First-principles data

H4 N2 Sr1 (I41/amd, tetragonal) was studied in r2SCAN meta-GGA, where its net magnetic moment μ equals 0.00 μB per atom.
TiN on 2.8 nm HfO2 and 0.4 nm SiO2, cap plane with 1 Sc, oxygen plane with 3 N, contact plane with 4 Re was studied in drift-diffusion with the PBEsol/HSE06 barrier, where its threshold voltage equals 0.434 V and its channel sheet carrier density equals 4.17 10¹²/cm².
Within r2SCAN meta-GGA, Bi1 O1 Th1 (P4/nmm, tetragonal) (no spin) is found to have an E_form of -2.28 eV per atom.
Within PBEsol, Si: silicon with 1 B and 1 Si added, structure 48b1cc is found to have an energy referenced to the starting point of -0.61 eV.
A (001) slab of Ir2 P2 Tl1 (I4/mmm, tetragonal) (another cut) was studied in r2SCAN+rVV10, where its surface energy equals 0.47 J/m^2.
Within HSE06 hybrid DFT, β-TaON (P21/c) is found to have a calculated energy band gap of 3.13 eV. As measured, it has a band gap of 2.4 eV.
Within r2SCAN+rVV10, a (110) slab of Li3 Pb5 Pd8 (Pm-3m, cubic) is found to have a surface energy of 0.84 J/m^2.
Within HSE06+D3, Bi2 F36 Hg5 Si4 (R-3, rhombohedral) is found to have a calculated minimum direct energy gap of 4.41 eV, a ρ of 5.82 g cm⁻³ and an E_hull (compound itself excluded from the hull) of 1 meV/atom.
Within r2SCAN meta-GGA, the (21-31) surface of LaNiAl (P-62m) (no spin) is found to have a surface energy of 1.16 J/m^2.
Within r2SCAN+rVV10, Br6 Cd1 Cs2 (P2/m, monoclinic) is found to have an E_hull (compound itself excluded from the hull) of 31 meV/atom.
Bi1 Li2 Pt1 (F-43m, cubic) was studied in r2SCAN+rVV10, where its net magnetic moment μ equals 0.00 μB per atom.
Arsenic on the selenium site in In1 Na1 Se2 (R-3m, rhombohedral) was studied in r2SCAN, against HSE06's band edges, where its acceptor ionization energy of the dopant equals 0.84 eV and its deepest defect transition level, from the nearer of the VBM and CBM equals 0.84 eV.